Simulation summary

r2SCAN+rVV10 predicts that iPrOH adsorbed on bare In0.5Ga0.5As(110) (0.69 intact molecules per nm²) (remark: the alloy is an ordered stand-in) has a shortest bond from adsorbate O to surface Ga of 2.06 Å, a largest change in C-O bond length on adsorption of 0.031 Å and a largest change in O-H bond length on adsorption of 0.019 Å.
HSE06 on r2SCAN geometries predicts that P-doped GaAs (F-43m, 6.9×10²⁰ cm⁻³, 3.12% of As sites substituted) (neutral dopants on a regular lattice, r2SCAN cell of the dopant-free crystal, SOC off) (remark: this method missed its lab check) has a calculated change in the band gap on doping (between the host-like band edges) of 0.010 eV.
HISS predicts that missing O atom with N added, near the boundary of amorphous Al2O3 on amorphous InGaZnO4 (5.1 Å into the a-Al2O3 from interface 2) (remark: one site in one model; one charge is only metastable; the defect moves or rebonds away from this site; a nearby site is lower; a lower state of another sort isn't counted; includes a wider rearrangement of the stack; an unsure charge correction; the same calculation in HSE06 missed its lab check) has a transition level above valence band of amorphous InGaZnO4 (+4/+3) of 3.61 eV.
PBEsol on HSE06 geometries gives F_{O}–C_{O} in alpha-Al2O3 (space group R-3c, #167) (charge +1, spin 1, about C1 symmetry, nucleus: F with 2 Al at 1.87 to 1.97 Å, part of the defect, 2.74 Å from the atom with the most spin) (remark: the ground state is unsure; in a test radical the isotropic part was over 25% off the all-electron value) an isotropic ¹⁹F hyperfine coupling a of 0.04 MHz and an axial ¹⁹F hyperfine coupling b (A∥ = a + 2b) of 5.28 MHz.
RPBE gives oxygen vacancy (V_O) close to the interface between amorphous HfO2 and amorphous SiO2 (model 2) (5.4 Å into the amorphous HfO2 from interface 1, total charge 0, reaction: among the atoms of the O vacancy + H2, a step that breaks Hf-H, Hf-H, Hf-H and Hf-O and forms Hf-H, Hf-H, Hf-O, Hf-H and Hf-O) (remark: one path at one site in one model; not checked against measurements) a reaction energy (final less initial state) of 0.03 eV.
DFT (PBEsol) gives a (001) superlattice of anatase TiO2 and SnO2 (5 and 1 cation planes in turn, stress-free, space group I-4m2) (remark: not checked against measurements) a lowest zone-center optical phonon (36-atom cell, no LO-TO splitting) of 50 cm-1 and a highest zone-center optical phonon (36-atom cell, no LO-TO splitting) of 808 cm-1.
r2SCAN+rVV10 predicts that the etch step F(g) → F (on the site's own Si), with none of the surface's bonds parted (the first reaction of F• near the Si-Si back bond of (*Si)3SiCl) on Si(111) capped by a monolayer of Cl, one on each topmost Si (in-plane supercell area: 1.15 nm2) (remark: the gas has taken charge in one state, which semilocal DFT tends to put too low) has a zero-point correction to the adsorption energy before reaction of 0.01 eV.
r2SCAN+rVV10//rev-vdW-DF2 gives the reaction Co(tmeda)Cl2* → Co(CH3N(CH3)CH2CHN(CH3)CH3)Cl2* + H* on Si-terminated CoSi2(111) precovered with 6.1 I per nm² (1.49 nm² cell, tmeda: tetramethylethylenediamine) (remark: the same calculation in rev-vdW-DF2 missed its lab check on clean surfaces' barriers; the barrier may be too high, as the path starts above the reactants' lowest state; the layer rearranges into a higher form than its reference, and a lower one may exist; the search may have missed a lower arrangement of the layer) an energy of the transition state relative to the gas-phase reactant of 2.15 eV.
optB86b-vdW on r2SCAN geometries predicts that solute Sn atoms in Ru2Al3 (space group I4/mmm, #139) (Δμi ≤ 0 and vacancy E_f ≥ 0 as the only bounds on the rich limits, no limits from other compounds) (remark: the same calculation in r2SCAN missed its lab check; this route is in doubt) has an equilibrium activation energy of diffusion by Ru vacancies, from its most stable site (Ru-rich) of 7.91 eV, an equilibrium activation energy of diffusion by Al vacancies, from its most stable site (Ru-rich) of 2.93 eV, an equilibrium activation energy of diffusion by Ru vacancies, from its most stable site (Al-rich) of 3.59 eV and an equilibrium activation energy of diffusion by Al vacancies, from its most stable site (Al-rich) of 4.19 eV.
ωB97M-V//ωB97X-D3(BJ) predicts that the gas-phase formation of Ta(CH3CH2O)F4 and HF from TaF5 and CH3CH2OH by protonolysis (remark: this method missed its lab check on transition metals' reaction enthalpies) has a reaction enthalpy at 298 K of 5.2 kJ/mol, a Gibbs energy of reaction at 100 °C and 1 bar of 7.9 kJ/mol, a Gibbs energy of reaction at 200 °C and 1 bar of 9.6 kJ/mol, a Gibbs energy of reaction at 300 °C and 1 bar of 11.3 kJ/mol and a Gibbs energy of reaction at 400 °C and 1 bar of 13.0 kJ/mol.
harmonic transition-state theory on RPBE//rev-vdW-DF2 predicts that the reaction Ru(EtCp)(dmpd)* → Ru(EtCp)* + dmpd* on Ru(0001) precovered with 7.5 CO per nm² (1.59 nm² cell, dmpd: 2,4-dimethylpentadienyl) (remark: the barrier may be too high, as the path starts above the reactants' lowest state; DFT didn't follow the whole path; may be too fast, as any rise to the separated fragments isn't counted; the reactant is unbound in this method, so this means little) has a log10 of the forward rate constant in s⁻¹ (200 °C) of -7.4, a log10 of the forward rate constant in s⁻¹ (300 °C) of -4.0 and a log10 of the forward rate constant in s⁻¹ (400 °C) of -1.5.
HSE06 on r2SCAN geometries predicts that an O atom (bonded to 1 In, 1 Ga and 1 Zn; 3.30 Å from the defect) at interstitial H (charge +1; as a hydroxyl; nearest metals In at 2.6 Å, Zn at 2.7 Å, In at 2.7 Å, Ga at 2.7 Å and In at 3.0 Å) in In-Ga-Zn oxide (amorphous, 2:1:2 metal atomic ratio) (remark: such values missed their lab check; a learned potential made the glass) has a quadrupole coupling C_Q of ¹⁷O of 5.67 MHz.
ωB97X-D3(BJ) predicts that the gas-phase abstraction Ru(butadiene)(ethylbenzene) + NH2 -> Ru(cyclo[C(CH2CH2)CHCHCHCHCH])(CH2CHCHCH2) + NH3 (PhEt: ethylbenzene) has an activation entropy at 298 K and 1 bar (from separated reactants, doublet path) of -158.0 J/(mol K) and a zero-point contribution to the activation enthalpy (from separated reactants, doublet path) of -0.5 kJ/mol.
DFT (r2SCAN) gives a Zn atom (bonded to 4 O; 3.79 Å from the defect) at an O vacancy holding two H (charge 0; as two H on metals; the missing O was bonded to 1 In, 1 Ga and 2 Zn; nearest metals Zn at 1.9 Å, Zn at 2.0 Å, In at 2.2 Å, Ga at 2.3 Å and Ga at 3.6 Å) in In-Ga-Zn oxide (amorphous, 1:4:1 metal atomic ratio) (remark: such values missed their lab check; a learned potential made the glass; includes a lasting rearrangement of the glass) a quadrupole coupling C_Q of ⁶⁷Zn of 15.1 MHz and a field-gradient asymmetry η of 0.67.
hybrid DFT (HSE06) predicts that a Hf atom (bonded to 5 O at 1.98 to 2.25 Å; 2.0 Å from the defect's centre; 2.7 Å into the amorphous HfO2 from the SiO2/HfO2 interface nearest the channel's upper face) at an O vacancy (charge 0; 3.5 Å into the amorphous HfO2 from the SiO2/HfO2 interface nearest the channel's upper face) in a stack of HfO2/SiO2/(001) Si heterostructure (remark: one small model of the interface) has an intrinsic-atomic-orbital (IAO) charge of Hf (ground state) of 1.22 e.
r2SCAN on HSE06 geometries predicts that the Y_{Ge} defect in quartz-type GeO2 (charge 0, spin 1/2, about C1 symmetry, nucleus: Ge with 4 O at 1.74 Å, 3.69 Å from the atom with the most spin) (remark: a lower, rearranged state exists; the sign means little, as η is near 1) has a quadrupole coupling eQVzz/h of ⁷³Ge of 10.0 MHz.
r2SCAN molecular dynamics predicts that one impact of a neutral 25 eV F atom on clean TiN(100) (0° (normal) incidence, 1.08 Å from N at the surface top and 1.12 Å from Ti 0.2 Å below the top, 0 K, depth below the topmost host atom, negative for positions above it) (remark: one trajectory, not a mean) has a distance from the projectile to its nearest atom (at 0.5 fs) of 2.92 Å, a distance from the projectile to its nearest atom (at 4.3 fs) of 2.35 Å, a distance from the projectile to its nearest atom (at 8 fs) of 1.85 Å, a distance from the projectile to its nearest atom (at 11.9 fs) of 1.46 Å, a distance from the projectile to its nearest atom (at 14.8 fs) of 1.30 Å and a distance from the projectile to its nearest atom (at 18.8 fs) of 1.54 Å.
LAK on r2SCAN geometries predicts that an O atom (bonded to 2 In and 2 Ga; to 3 In and 2 Ga without the defect; 3.50 Å from the defect) at an O vacancy holding one H (charge +1; as H on metal; the missing O was bonded to 2 In and 2 Ga; nearest metals Ga at 1.8 Å, Ga at 2.6 Å, In at 2.7 Å, Ga at 3.5 Å and Ga at 3.5 Å) in In-Ga-O in the amorphous phase (In:Ga at. ratio 2:1) (remark: such values missed their lab check; a learned potential made the glass; includes a lasting rearrangement of the glass) has a quadrupole coupling C_Q of ¹⁷O of -3.60 MHz.
r2SCAN molecular dynamics predicts that the recoil ejection of H from the surface of a-HfO2 with an areal OH density of 6.7 nm⁻² (hydrogen at the very top of the slab, attached through 1 H–O bond, recoiling perpendicularly outward, 0 K, 1.19 nm² cell) (remark: not checked against measurements; a weaker kick sends it skimming sideways, and might free it in the end; a learned potential made the glass; from the kinematics of one elastic head-on hit from behind, so not a sputtering threshold) has a minimum He ion energy to give the threshold recoil of 9.36 eV, a minimum Ne ion energy to give the threshold recoil of 33.2 eV, a minimum Ar ion energy to give the threshold recoil of 62.6 eV, a minimum Kr ion energy to give the threshold recoil of 128 eV, a minimum Xe ion energy to give the threshold recoil of 199 eV and a minimum electron energy to give the threshold recoil of 2.76 keV.
DD-r2SCAN predicts that H_{i}–Sc_{Hf} in HfZrO4 (space group Pc, #7) (N↑ − N↓ equivalent to 0 μB at q = 0 and 1 μB at q = -1) (remark: one charge is never the lowest (negative U); such values missed their lab check) has a relaxation energy (charge 0, from the geometry of charge -1) of 1.22 eV, a Huang Rhys factor (charge 0, from the geometry of charge -1) of 23, an effective phonon energy (charge 0, along the 0/-1 configuration coordinate) of 48 meV and an effective phonon energy (charge -1, along the 0/-1 configuration coordinate) of 45 meV.
hybrid DFT (HSE06) predicts that Mn on Zr's site in monoclinic ZrO2 (space group P21/c) (charge -2, spin 5/2, about C1 symmetry, nucleus: O with 2 Zr at 1.98 to 2.01 Å and 1 Mn at 2.24 Å, 2.24 Å from the atom with the most spin) has a net p spin on the atom (in its PAW sphere) of 0.022 electrons.
PBE0-D3(BJ)//ωB97X-D3(BJ) gives an intermediate of the gas-phase reaction Al(CH3CH(CH3)O)(CH3)2 + Si(OH)3(Si(OH)3) → Al(CH3CH(CH3)O)(Si(OH)3)(CH3) + Si(OH)3(CH3) (singlet, whose only reacting bonds are the old Si-Si and the new Si-C; second reactant: a molecular model of an oxygen vacancy, which is an Si-Si bond; surface modeled: silica) (remark: not checked against measurements) an enthalpy at 298 K relative to the separated reactants of -124.1 kJ/mol.
DFT (r2SCAN) predicts that the S_{O} defect in ZnO (charge 0, C3v symmetry, local vibrational mode: the 2nd highest of 2, mainly a stretch of Zn-S, in a phonon gap) (remark: its lab check passed, but had no case like this) has a harmonic wavenumber of 350 cm-1 and a harmonic wavenumber (³⁴S in place of ³²S at the defect's S) of 344 cm-1.
PBEsol ΔSCF on r2SCAN geometries gives the Ir_{i} defect in GaN (charge -1, atom: Ir with 3 N at 2.10 to 2.49 Å and 5 Ga at 2.19 to 2.54 Å, part of the defect) (remark: such values missed their lab check, which had only other elements; the frozen core may make Ir's shifts too large) a core-level Ir 4f binding-energy shift (relative to interstitial Ir at charge +1) of -2.68 eV.
harmonic transition-state theory on RPBE//rev-vdW-DF2 predicts that breakdown of CHC(O)CC(CH)O already adsorbed on iridium (100) into CHC(O)CCO* and CH* has a log10 of the forward rate constant in s⁻¹ (200 °C) of 4.9, a log10 of the forward rate constant in s⁻¹ (300 °C) of 6.5, a log10 of the forward rate constant in s⁻¹ (400 °C) of 7.5 and a log10 of the backward rate constant in s⁻¹ (300 °C, per site at unit coverages) of 3.9.
DFT (r2SCAN) gives an O atom (bonded to 2 In and 2 Zn; 2.81 Å from the defect) at an O vacancy with one H 3.4 Å away (charge -1; as H on metal; the missing O was bonded to 3 In and 1 Ga; the metals nearest to the vacant site are Ga at 1.5 Å, Zn at 1.9 Å, Ga at 2.2 Å, Zn at 3.2 Å and Ga at 3.3 Å) in amorphous-phase InGaZnO4 (remark: not checked against measurements; a learned potential made the glass; metals trap two of the electrons, and in HSE06 such forms are almost never as stable as charge +1; without the cell's charged background, about 0.2 eV higher per unit of positive charge; with the core hole its sign may differ) an initial-state O 1s binding-energy shift (relative to its element's mean in the defect-free film) of -0.62 eV and an initial-state O 1s binding-energy shift (relative to the same atom without the defect) of -0.06 eV.
harmonic transition-state theory on RPBE//rev-vdW-DF2 predicts that the reaction SiH3N(CH3)2* → N(CH3)2* + SiH3* on Si-terminated tetragonal MoSi2(112) precovered with 8.1 Cl per nm² (1.24 nm² cell) (remark: the surface itself rearranges; the layer has a lower arrangement that the search missed; the layer rearranges into a higher form than its reference, and a lower one may exist; may include a further rebuilding of the surface; may be too fast, as any rise to the separated fragments isn't counted; the reactant is unbound in this method, so this means little) has a log10 of the forward rate constant in s⁻¹ (200 °C) of -36.3, a log10 of the forward rate constant in s⁻¹ (300 °C) of -28.1 and a log10 of the forward rate constant in s⁻¹ (400 °C) of -22.4.
hybrid DFT (HSE06) predicts that the Pt_{i} defect in anatase TiO2 (space group I4_1/amd, #141) (most stable configuration on the diffusion path) (remark: not checked against measurements) has a lowest principal value of the elastic dipole (positive if it expands the crystal) (charge +2, Fermi level at the valence band top) of 12.3 eV, a middle principal value of the elastic dipole (positive if it expands the crystal) (charge +2, Fermi level at the valence band top) of 15.0 eV and a highest principal value of the elastic dipole (positive if it expands the crystal) (charge +2, Fermi level at the valence band top) of 15.0 eV.
PBEsol ΔSCF on r2SCAN+rVV10 geometries gives a C atom (in C11H19O2; bonded to 3 H and C; one of 6 alike) of reacted 2,2,6,6-tetramethyl-3,5-heptanedione (enol) (split into C11H19O2 (on Mo) and H (on O)) on (110) surface of molybdenum with a 2×1 superstructure of oxygen in threefold hollows at half-monolayer coverage (at a coverage of 0.55/nm²) (remark: not checked against measurements; other products may be lower) a core-level C 1s binding-energy shift (relative to C bonded to 3 H and C in gaseous Hthd, a mean over 6 such atoms, after adding the adsorbate-free surface's work function) of -0.42 eV.
RPBE gives an O vacancy near the polar 4H-SiC/SiO2 interfaces (model 3) (0.7 Å into the amorphous SiO2 from interface 1, the Si face, (0001), of 4H-SiC against SiO2, total charge 0, reaction: among the atoms of Si-Si + H2, a step that breaks H-H and forms Si-H and Si-H) (remark: one path at one site in one model; a more direct path may be much lower; not checked against measurements) an energy of the transition state relative to the neutral site alone and H2 in the gas of 1.55 eV.
DFT (r2SCAN) predicts that an O atom (of a hydroxyl; neighbours Ga at 1.87 Å (which has 4 O), Zn at 2.16 Å (5 O); H at 0.971 Å; 0.97 Å from the defect) at interstitial H (charge -1; as a hydroxyl; nearest metals Ga at 2.3 Å, Zn at 2.6 Å, Zn at 2.7 Å, Ga at 2.7 Å and Ga at 3.4 Å) in amorphous Ga-Zn oxide (Ga:Zn = 1:5) (remark: such values missed their lab check; a learned potential made the glass; metals trap two of the electrons, and in HSE06 such forms are almost never as stable as charge +1) has a quadrupole coupling C_Q of ¹⁷O of -6.64 MHz and a field-gradient asymmetry η of 0.50.
optB88-vdW//rev-vdW-DF2 gives the TaCl* → Ta* + Cl* elementary step on the (110) facet of Al3Ta (Al termination, 8.6 C/nm² precoverage) (periodic surface cell of 1.4 square nanometres) (remark: the same calculation in rev-vdW-DF2 missed its lab check on clean surfaces' barriers; the surface itself rearranges; the layer has a lower arrangement that the search missed; the saddle has no imaginary mode on a rigid slab; may include a further rebuilding of the surface) an activation barrier from the adsorbed reactant of 0.82 eV.